Computed values

When an O atom (bonded to 2 In, 1 Ga and 1 Zn at 1.87 to 2.35 Å) in amorphous InGaZnO4 (a-InGaZnO4) (no defects, quench #7) is calculated with HSE06 on r2SCAN geometries (remark: such values missed their lab check; a learned potential made the glass), the ¹⁷O C_Q is -2.45 MHz.
We ran optB88-vdW//rev-vdW-DF2 on the reaction SiHN(C(CH3)(NCH3))(CH3)* → SiN(C(CH3)(NCH3))(CH3)* + H* on Ni-terminated δ-Ni2Si(100) (axes b < a < c) (remark: not checked against measurements; the surface itself rearranges) and found that its surface reaction energy ΔE, each adsorbate in its own cell is -0.01 eV.
When gaseous IrCl (name: iridium monochloride) is calculated with PBE0-D3(BJ)//ωB97X-D3(BJ) (remark: the singlet is spin-contaminated, so the true gap is probably about twice this), the singlet energy relative to the triplet (without ZPE) is 0.33 eV.
When the RP-type layered perovskite Sr3Ti2O7 (film with -1% equibiaxial strain in the (001) plane, I4/mmm symmetry, Ruddlesden-Popper prototype cell axes, a ≤ b) is calculated with PBEsol on r2SCAN+rVV10 geometries (remark: not checked against measurements), the site-averaged aa component of the O Born effective charge tensor is -3.10 e, the average Z*bb(O) is -3.10 e and the average Born effective charge of O along the c axis is -2.78 e.
We ran r2SCAN+rVV10 on polar orthorhombic (Pca21) ZrO2 with Gd on 6.25% of the cation sites and compensating vacancies on 1.56% of the O sites ((001) film at -1% biaxial strain, one quasi-random Zr30Gd2O63 cell, single domain, axis 1 the long one and 3 along the polarization as counted from fluorite) and found that its clamped-ion component C33 of the elastic tensor is 433 GPa.
We ran r2SCAN+rVV10 on a Sn_Al center in zinc-blende aluminium antimonide and found that its unpaired-electron count n_unp at a net charge of +1 is 0.0 and its unpaired-electron count n_unp at a net charge of 0 is 1.
We ran transition-state theory on optB88-vdW//r2SCAN+rVV10 on the reaction [C4H9S]* + HfCl4 → Cl* + [C4H9S]HfCl3 at a full inhibitor layer of butanethiol (bound by BuSH → C4H9S* + ½ H2; 5.9 per nm²) on clean molybdenum (110) surface (cell footprint 1.54 nm², gas pressure set to 10 Pa) (remark: not checked against measurements; from a constrained structure, not a true saddle; the top may be a constrained point on the way into the layer; with estimated vibrations) and found that its log₁₀ of the net reaction rate per surface site (s⁻¹) at 150 °C, side reactions ignored is -35.4, its log₁₀ of the net reaction rate per surface site (s⁻¹) at 250 °C, side reactions ignored is -28.7 and its log₁₀ of the net reaction rate per surface site (s⁻¹) at 350 °C, side reactions ignored is -24.2.
We ran rev-vdW-DF2//r2SCAN+rVV10 on the reaction MoO2Cl2 → MoO2Cl* + Cl* on native oxide of Co metal (wurtzite CoO(0001) model, 5.7 bridging OH groups per nm²) (cell footprint 1.40 nm²) (remark: r2SCAN+rVV10 missed its lab check on barriers; other bonds change too; this method nearly closes the oxide's gap) and found that its TS energy relative to separated reactants is -2.07 eV.
We ran rev-vdW-DF2 on the band of the wag of BH2 bonded to two Ge (one mode per cell) at the reacting site after the step BH3(g) + H* → BH2* + H2(g) (at a surface Ge atom next to Ge) on hydrogen-covered 2×1 silicon (001) surface (cell covering 2.4 square nanometres) (remark: the product may have lower forms) and found that its harmonic frequency ω is 750 1/cm.
When a surface W atom (bonded to 10 W, and to 2 C and Ru of the adsorbate; 0.1 Å below the adsorbate-free surface's top heavy atom) beside intact adsorbed tricarbonyl(2,3-dimethylbutadiene)ruthenium on adsorbate-free W(110) (at a coverage of 0.88/nm²) is calculated with PBEsol ΔSCF on r2SCAN+rVV10 geometries (remark: its lab check passed, but had no case like this; at best metastable, as a reacted form is lower), the tungsten 4f7/2 electron binding energy below the Fermi level after calibration against a single experimental peak is 30.94 eV and the tungsten 4f7/2 core-electron binding energy shift (ΔCEBE) from the same level in the substrate is -0.45 eV.
We ran RPBE at r2SCAN's lattice on Ti on Si's site next to interstitial H in β-Si3N4 (space group P63/m) (charge +1, C1 symmetry, local vibrational mode: the 2nd highest of 4, a bend or wag of H across its bond to N) and found that its harmonic frequency ω is 1340 1/cm.
We ran CCSD(T)//ωB97X-D3(BJ) on the gas-phase dissociative electron attachment e⁻ + InMe(SiMe3) → In(SiMe3) + CH3⁻ (remark: not checked against measurements) and found that its thermodynamic threshold (T = 0 K) is 1.33 eV.
We ran PBE0-D3(BJ)//ωB97X-D3(BJ) on gaseous CF2=CH (name: 2,2-difluorovinyl radical) (remark: this method's mean absolute error is over its lab check's limit) and found that its adiabatic electron affinity (AEA) is 1.74 eV.
When the aminated m-HfO2(001) surface with bridging NH2 and bridging OH coverages of 3.8 and 3.8 nm⁻², respectively is calculated with HSE06 ΔSCF on r2SCAN+rVV10 geometries (remark: its lab check passed, but had no case like this; the surface is metastable, as it has a lower form; its calibration, in a metal, may not carry over), the bulk-like Hf 4f7/2 binding energy at about 5 Å depth (vacuum-level reference, calibrated using one measured line) is 20.77 eV.
We ran LDA on rescaled PBEsol geometries on the close-packed B-type step (triangular microfacet) on the (111) surface of Al (aluminium) (space group Fm-3m) (one atomic layer in height, derived from (331) without reconstruction, steps separated by terraces of width 5.7 Å) (remark: the same calculation in r2SCAN+rVV10 missed its lab check) and found that its ledge formation energy per edge repeat unit is 242 meV and its E_step per unit length is 85.9 meV/Å.
When the RP-type layered perovskite Ca3Ti2O7 (stress-free, space group Cmc21) is calculated with r2SCAN+rVV10 (remark: not checked against measurements), the avg. bond distance for Ca is 2.419 Å, the shortest Ca bond length is 2.272 Å, the effective co-ordination number of calcium is 6.6, the largest deviation of Ca from its ideal lattice site is 0.25 Å, the avg. bond distance for Ti is 1.951 Å and the shortest Ti bond length is 1.921 Å.
We ran HSE06 on r2SCAN geometries on InGaZnO4 (R3m) with Nb on 11.1% of the In sites (1.4×10²¹ cm⁻³) (crystal with Ga and Zn in separate layers, periodic array of neutral dopants, at the undoped r2SCAN lattice, site symmetry m, no spin-orbit coupling) (remark: not checked against measurements; another form is close in energy, and other methods may prefer it) and found that its mean energy of the lowest minority-spin Nb d level in the conduction band (above the valence band edge) is 5.03 eV, its bottom of the lowest minority-spin Nb d level in the conduction band (above the valence band edge) is 4.94 eV, its top of the lowest minority-spin Nb d level in the conduction band (above the valence band edge) is 5.12 eV, its filling of the lowest minority-spin Nb d level in the conduction band is 0.0 % and its share on Nb of the lowest minority-spin Nb d level in the conduction band is 71 %.
When the reaction of HF with AlF2(H2O)–OAl(OH)2(H2O) (model compound for Al2O3) that cleaves the Al–O linkage in aqueous solution (extra explicit waters: 3, etchant: 1 M, path: new group binds to the metal first) is calculated with LC-ωPBE-D3(BJ)/SMD//B3LYP-D4 (remark: this method missed its lab check; the metal has fewer neighbors than in many solids, so may react far more easily than its film; the metal may hold too few waters; ωB97M-V's barriers on metals are below measured ones; forms with a further bridge, which can be much lower, were left out), the ΔG‡ at 25 °C (maximum rise in G from the reactants or any prior minimum) is 29.7 kJ/mol and the log10(k_Eyring/s⁻¹) per bond at 25 °C with 1 mol/L etchant is 7.6.
When an O atom (bonded to 1 In, 1 Ga and 1 Zn; 3.14 Å from the defect) at interstitial H (charge -1; as a hydroxyl; nearest metals Zn at 2.4 Å, Zn at 2.6 Å, Zn at 2.6 Å, Ga at 2.7 Å and In at 2.7 Å) in amorphous In-Ga-Zn oxide (In:Ga:Zn = 1:1:4) is calculated with DFT (r2SCAN) (remark: not checked against measurements; a learned potential made the glass; the structure isn't a minimum in HSE06; it may ionize in a larger cell; metals trap two of the electrons, and in HSE06 such forms are almost never as stable as charge +1; without the cell's charged background, about 0.2 eV higher per unit of positive charge; with the core hole its sign may differ), the initial-state O 1s core-level shift (CLS) from the mean O binding energy in the defect-free film is 0.12 eV and the O 1s binding energy shift without final-state effects, relative to the same atom in the absence of the defect is 0.03 eV.
We ran DFT (r2SCAN) on an O atom (bonded to 2 In and 1 Zn; 3.29 Å from the defect) at an O vacancy (charge +2; the missing O was bonded to 3 In and 1 Zn; nearest metals In at 2.3 Å, In at 2.4 Å, In at 2.4 Å, Zn at 2.7 Å and Ga at 3.6 Å) in amorphous In-Ga-Zn-O (In:Ga:Zn = 4:1:1) (remark: not checked against measurements; a learned potential made the glass; includes a lasting rearrangement of the glass; without the cell's charged background, about 0.2 eV higher per unit of positive charge; with the core hole its sign may differ) and found that its initial-state O 1s core-level shift (CLS) from the mean O binding energy in the defect-free film is -0.31 eV and its O 1s binding energy shift without final-state effects, relative to the same atom in the absence of the defect is 0.02 eV.
When 4-layer WSe2 with AbA BcB CbC BaB stacking (anion positions in capital letters, lowest atomic plane first) is calculated with HSE06 on r2SCAN+rVV10 geometries (remark: not checked against measurements), the valence band edge Ev at the zone centre relative to the vacuum above the top surface is -5.306 eV, the contribution of layer 1 from the bottom to the valence band maximum is 7 %, the contribution of layer 2 from the bottom to the valence band maximum is 36 %, the contribution of layer 3 from the bottom to the valence band maximum is 43 %, the contribution of layer 4 from the bottom to the valence band maximum is 14 % and the conduction band edge at a fraction 0.53 of the path from Γ to K with respect to the vacuum level above the slab is -3.636 eV.
When WCl6/m-ZrO2(-111) (clean surface) (molecularly adsorbed at 0.75 per nm²) is calculated with r2SCAN+rVV10 (remark: at best metastable, as a reacted form is lower in r2SCAN+rVV10; a bond of the surface opens), the shortest bond length between an Cl atom of the adsorbate and an Zr atom of the surface is 2.59 Å, the shortest bond length between an W atom of the adsorbate and an O atom of the surface is 1.84 Å and the maximum adsorption-induced W–Cl bond length change is 0.336 Å.
We ran harmonic transition-state theory on r2SCAN+rVV10//rev-vdW-DF2 on the reaction Ru(CH3)Cp(CO)2* → Ru(CH3)Cp(CO)* + CO* on Ru(0001) (remark: the same calculation in rev-vdW-DF2 missed its lab check on barriers; the saddle has no imaginary mode on a rigid slab; it probably has a faster way to split) and found that its log10 of the forward rate constant in s⁻¹ at 200 °C is 10.7, its log10 of the forward rate constant in s⁻¹ at 300 °C is 11.1, its log10 of the forward rate constant in s⁻¹ at 400 °C is 11.4, its log10 kb (s⁻¹ per site, unit coverages) at 300 °C is 4.9 and its log10 of the reaction probability per gas-surface collision at 300 °C is 0.0.
We ran DFT (r2SCAN) on polar orthorhombic (Pca21) Hf0.5Zr0.5O2 with Er on 6.25% of the cation sites and compensating vacancies on 1.56% of the O sites (ε_biax = 0%, (111) film, one Hf15Zr15Er2O63 SQS, monodomain, axes: 1 long, 3 along P (P = 0 in fluorite)) (remark: not checked against measurements) and found that its e33 is -1.16 C/m², its e31 is -1.49 C/m², its e32 is -1.50 C/m², its e15 is -0.22 C/m² and its e24 is 0.66 C/m².